First-principles data

Formula, System, Functional, Remark, Log10 of the uptake rate on Cu(111) over that on SiO2 (150 °C), Log10 of the uptake rate on Cu(111) over that on SiO2 (250 °C), Log10 of the uptake rate on Cu(111) over that on SiO2 (350 °C)
Cu(111) (clean) vs. a-SiO₂ (4.1 OH nm⁻²), "initial uptake of (cyclopentadienyl)tris(dimethylamido)hafnium after the inhibitor butyl(dimethylamino)dimethylsilane (100 Pa; a layer with a one-molecule gap in each cell wherever it stays), precursor at 10 Pa", transition-state theory on r2SCAN+rVV10 (no better than guessing on published processes), "this method missed its lab check on sticking probabilities; first steps on ideal surfaces, not a film's selectivity; one patch of a glass that a learned potential made; the slab has a lower form; this approach missed its lab check on selectivity; uptake on Cu(111) is rough; uptake on SiO2 may be too high", 0.0, -0.1, -0.1